Simulation summary

Crystal	Space group	Case	measured	Theory	Result
Cd₃ZnSe₄	No. 8	-	-	PET-MAD-S 1.6 (machine-learned potential)	B_0 50 GPa
Y₂Sc₂InGa₂N₇	No. 44	-1% biaxial strain in the (010) plane	-	PBEsol	calculated lowest direct band-gap energy E_dir 1.166 eV
LaAg₂Al₃	No. 191	-	-	r²SCAN	B_0 91 GPa
Ag₂MnV₂F₁₄	No. 12	-	-	PBE+U	atomic volume 14 Å³ per atom
baddeleyite-type TiO2	P21/c	-	TiO2 (rutile, P42/mnm): formation enthalpy -225 kcal/mol, or -3.252 eV/atom (298 K)	SevenNet-0 (machine-learned potential)	ΔE_f -3.0 eV per atom
HfTiVN₃	No. 107	+1.2% biaxial strain in the (001) plane	-	PBEsol	length of lattice vector a 3.068 Å; c lattice constant 12.85 Å; density 8.767 g/cm³; nearest-neighbor distance averaged over all atoms 2.052 Å; shortest Ti–neighbor distance in the first coordination shell 1.987 Å; maximum first-shell bond length around titanium 2.275 Å
hexagonal BN	-	+1% biaxial strain in the (0001) plane, other dimensions held	-	r²SCAN+rVV10	strain energy 5.882 meV per atom; average in-plane stress (σ_xx + σ_yy)/2 (tensile > 0) 10.79 GPa
Pb₂HfTiO₆	No. 99	-	-	PBEsol	ΔE_f -2.5 eV per atom